Relaxed structures from a DFT study of the aqueous cleavage of the Zr-O bond of ZrF3-OSi(OH)3 (a cluster model of a silicate of Zr) by acid hydrolysis with H3O⁺; 3 further explicit waters, hydrolysis

They can include metastable forms and fragments. Learned potentials proposed many of the starting structures.

The reactants' complex (3 F, 12 H, 8 O, 1 Si and 1 Zr atoms, charge +1, singlet), relaxed in B3LYP-D4 in a continuum of water:
25
pbc="F F F"
O 1.062 -2.5 -0.499
Si -0.183 -2.193 0.529
O -0.234 -3.417 1.602
O -1.526 -2.134 -0.442
O -0.091 -0.738 1.202
Zr -0.086 1.23 1.495
F -1.489 1.313 2.873
F -1.412 1.721 0.01
F 1.429 1.485 2.738
O -1.503 0.039 -1.907
O 1.041 -0.293 -2.236
O 1.476 1.346 -0.143
O 0.08 3.512 1.414
H 1.941 -2.699 -0.141
H -0.811 -3.35 2.379
H -1.823 -2.939 -0.896
H -1.538 0.772 -1.213
H -0.526 -0.025 -2.197
H -1.664 -0.822 -1.398
H 1.219 -1.172 -1.83
H 1.518 -0.263 -3.08
H 1.847 2.207 -0.393
H 1.384 0.807 -0.973
H -0.587 4.068 0.98
H 0.475 4.043 2.126

The products' complex (3 F, 12 H, 8 O, 1 Si and 1 Zr atoms, charge +1, singlet), relaxed in B3LYP-D4 in a continuum of water:
25
pbc="F F F"
O -1.471 1.305 -0.717
Si -1.911 1.15 0.862
O -3.014 2.246 1.34
O -2.601 -0.274 1.197
O -0.444 1.365 1.582
Zr 2.392 -0.359 -1.179
F 3.417 -1.85 -0.43
F 2.537 -0.779 -3.088
F 3.82 0.982 -1.133
O -0.958 -2.375 0.697
O 1.698 -0.097 0.917
O 1.064 1.404 -1.482
O 0.49 -1.482 -1.341
H -2.101 1.077 -1.419
H -2.844 3.19 1.198
H -2.061 -1.089 1.043
H -0.392 -2.571 1.463
H -1.409 -3.21 0.492
H -0.411 1.535 2.537
H 1.818 -0.778 1.599
H 0.913 0.459 1.176
H 1.384 2.309 -1.336
H 0.098 1.382 -1.229
H 0.051 -1.72 -2.172
H -0.064 -1.82 -0.579

The reactants' complex (3 F, 12 H, 8 O, 1 Si and 1 Zr atoms, charge +1, singlet), relaxed in B3LYP-D4 in a continuum of water:
25
pbc="F F F"
O -1.12 2.063 -1.273
Si 0.299 1.447 -1.816
O 1.553 2.475 -1.69
O 0.118 1.02 -3.372
O 0.511 0.118 -0.852
Zr 0.586 -0.01 1.539
F 1.511 0.431 3.226
F 1.087 1.843 1.023
F 2.159 -1.085 1.061
O -0.708 -0.794 3.241
O 0.291 -2.374 -1.659
O -1.441 0.963 1.171
O -0.535 -1.896 0.869
H -1.408 2.953 -1.53
H 1.828 2.675 -0.778
H 0.893 0.832 -3.924
H -0.629 -0.344 4.099
H -1.648 -1.014 3.119
H 0.484 -0.781 -1.29
H 1.1 -2.882 -1.83
H -0.322 -2.596 -2.379
H -2.235 0.41 1.255
H -1.524 1.456 0.315
H -0.301 -2.271 -0.017
H -0.549 -2.64 1.493
